First-principles data

With r²SCAN+rVV10, we obtain for Th2Se3 in Pnma a states at the Fermi level per eV per atom of its element (Th 6d) of 0.63, a states at the Fermi level per eV per atom of its element (Th 5f) of 0.36 and a states at the Fermi level per eV per atom of its element (Se 4p) of 0.047.
Calculations on In₃Te₄ in No. 166 with r²SCAN+rVV10 yield a states at the Fermi level per eV per atom of its element (In 5s) of 0.13, a states at the Fermi level per eV per atom of its element (In 5p) of 0.092, a states at the Fermi level per eV per atom of its element (Te 5s) of 0.007 and a states at the Fermi level per eV per atom of its element (Te 5p) of 0.13.
With DFT (r2SCAN), we obtain for NiGaS2 in P-4m2 a states at the Fermi level per eV per atom of its element (Ni 3d) of 0.69, a states at the Fermi level per eV per atom of its element (Ga 4s) of 0.007, a states at the Fermi level per eV per atom of its element (Ga 4p) of 0.018 and a states at the Fermi level per eV per atom of its element (S 3p) of 0.067.
Calculations on BaRuZn₃ in No. 221 with DFT (r2SCAN) yield a states at the Fermi level per eV per atom of its element (Ba 5d) of 0.57, a states at the Fermi level per eV per atom of its element (Ru 4d) of 0.33 and a states at the Fermi level per eV per atom of its element (Zn 3d) of 0.010.
With DFT (r2SCAN), we obtain for Cr₂NdSi₂ in No. 139 a states at the Fermi level per eV per atom of its element (Nd 5d) of 0.44, a states at the Fermi level per eV per atom of its element (Cr 3d) of 0.52 and a states at the Fermi level per eV per atom of its element (Si 3p) of 0.22.
With r²SCAN+rVV10, we obtain for Sr5Ca2Bi5 in C2/m a states at the Fermi level per eV per atom of its element (Sr 4d) of 0.13, a states at the Fermi level per eV per atom of its element (Ca 3d) of 0.083, a states at the Fermi level per eV per atom of its element (Bi 6s) of 0.002 and a states at the Fermi level per eV per atom of its element (Bi 6p) of 0.46.
With DFT (r2SCAN), we obtain for Hf2Rh3Al9 in C2/c a states at the Fermi level per eV per atom of its element (Hf 5d) of 0.36, a states at the Fermi level per eV per atom of its element (Rh 4d) of 0.085 and a states at the Fermi level per eV per atom of its element (Al 3p) of 0.044.
Calculations on Ti4AlC2Se in P-6m2 with DFT (r2SCAN) yield a states at the Fermi level per eV per atom of its element (Ti 3d) of 0.40, a states at the Fermi level per eV per atom of its element (Al 3p) of 0.099, a states at the Fermi level per eV per atom of its element (C 2p) of 0.018 and a states at the Fermi level per eV per atom of its element (Se 4p) of 0.025.
Calculations on La₃NSeTe in No. 11 with r²SCAN+rVV10 yield a states at the Fermi level per eV per atom of its element (La 5d) of 0.46, a states at the Fermi level per eV per atom of its element (La 4f) of 0.057, a states at the Fermi level per eV per atom of its element (N 2p) of 0.043, a states at the Fermi level per eV per atom of its element (Te 5s) of 0.004, a states at the Fermi level per eV per atom of its element (Te 5p) of 0.044 and a states at the Fermi level per eV per atom of its element (Se 4p) of 0.037.
Calculations on Y3In3TiTe8 in R-3m with r²SCAN+rVV10 yield a states at the Fermi level per eV per atom of its element (Y 4d) of 0.076, a states at the Fermi level per eV per atom of its element (In 5s) of 0.088, a states at the Fermi level per eV per atom of its element (In 5p) of 0.018, a states at the Fermi level per eV per atom of its element (Ti 3d) of 0.82, a states at the Fermi level per eV per atom of its element (Te 5s) of 0.003 and a states at the Fermi level per eV per atom of its element (Te 5p) of 0.056.
Calculations on F₈HgRa₂ in No. 71 with DFT (r2SCAN) yield a states at the Fermi level per eV per atom of its element (Ra 6d) of 0.013, a states at the Fermi level per eV per atom of its element (Hg 5d) of 1.38 and a states at the Fermi level per eV per atom of its element (F 2p) of 0.61.
Calculations on Cr₄P₃ in No. 12 with DFT (r2SCAN) yield a states at the Fermi level per eV per atom of its element (Cr 3d) of 0.62 and a states at the Fermi level per eV per atom of its element (P 3p) of 0.12.
Calculations on GaSbTi₆ in No. 200 with DFT (r2SCAN) yield a states at the Fermi level per eV per atom of its element (Ti 3d) of 1.15, a states at the Fermi level per eV per atom of its element (Ga 4s) of 0.012, a states at the Fermi level per eV per atom of its element (Ga 4p) of 0.21, a states at the Fermi level per eV per atom of its element (Sb 5s) of 0.015 and a states at the Fermi level per eV per atom of its element (Sb 5p) of 0.10.
Calculations on Ba₃Bi₂CdO₉ in No. 164 with DFT (r2SCAN) yield a states at the Fermi level per eV per atom of its element (Ba 5d) of 0.002, a states at the Fermi level per eV per atom of its element (Bi 6s) of 0.008, a states at the Fermi level per eV per atom of its element (Bi 6p) of 0.006, a states at the Fermi level per eV per atom of its element (Cd 4d) of 0.12 and a states at the Fermi level per eV per atom of its element (O 2p) of 0.12.
Calculations on CrFeV₂ in No. 123 with DFT (r2SCAN) yield a states at the Fermi level per eV per atom of its element (V 3d) of 0.52, a states at the Fermi level per eV per atom of its element (Cr 3d) of 0.22 and a states at the Fermi level per eV per atom of its element (Fe 3d) of 0.22.
With DFT (r2SCAN), we obtain for C₃OSc₈ in No. 166 a states at the Fermi level per eV per atom of its element (Sc 3d) of 0.68, a states at the Fermi level per eV per atom of its element (C 2p) of 0.038 and a states at the Fermi level per eV per atom of its element (O 2p) of 0.011.